- shorted metal-ferroelectric-metal structure of Pca2_1 Hf$_{0.5}$Zr$_{0.5}$O$_{2}$(001) with Mo(110) as top and bottom electrodes, 8 cation planes thick, ordered alloy, bcc Mo strained to fit the film, abrupt single-domain model, polarization counted from cubic fluorite, with Hf in place of all the outermost cations at its top interface, at the bottom electrode: PBEsol with a finer k-mesh on r2SCAN+rVV10 geometries (remark: the same calculation in r2SCAN+rVV10 missed its lab check; includes any change in the interface's bonding) electron barrier change ΔΦ$_{n}$ upon polarization switching (away from the electrode minus toward it) -0.06 eV
- shorted metal-ferroelectric-metal structure of Pca2_1 HfO$_{2}$(111) with Ru(0001) as top and bottom electrodes, 6 cation planes thick, hcp Ru strained to fit the film, abrupt single-domain model, polarization counted from cubic fluorite, with 1/2 H added for each outermost cation at its top interface, at the top electrode: LDA on r2SCAN+rVV10 geometries (remark: the same calculation in r2SCAN+rVV10 missed its lab check; includes any change in the interface's bonding) electron barrier change ΔΦ$_{n}$ upon polarization switching (away from the electrode minus toward it) 0.03 eV
- shorted FeCAP made of (001)-oriented Pca21 Hf$_{0.5}$Zr$_{0.5}$O$_{2}$ and (111)-oriented, titanium-terminated TiN electrodes, 8 cation planes thick, ordered alloy, rock-salt TiN strained to fit the film, abrupt single-domain model, polarization counted from cubic fluorite, with La in place of all the outermost cations and 1/2 O removed for each outermost cation at its top interface, at the top electrode: RPBE on r2SCAN+rVV10 geometries (remark: the same calculation in r2SCAN+rVV10 missed its lab check; sensitive to spin; includes any change in the interface's bonding) electron barrier change ΔΦ$_{n}$ upon polarization switching (away from the electrode minus toward it) 0.78 eV
- wurtzite-type Al$_{0.67}$Sc$_{0.33}$N(0001) capacitor with Ti-terminated TiN(111) electrodes at zero bias, 8 cation planes thick, ordered alloy with zigzag chains of the rarer cation, rock-salt TiN strained to fit the film, abrupt single-domain model, with Pt in place of the metal of the electrode's first plane at its top interface, at the top electrode: LDA on r2SCAN+rVV10 geometries (remark: the same calculation in r2SCAN+rVV10 missed its lab check; the electrode is strained by up to 5.6%; an electrode reconstructed; includes any change in the interface's bonding) electron barrier change ΔΦ$_{n}$ upon polarization switching (away from the electrode minus toward it) -0.56 eV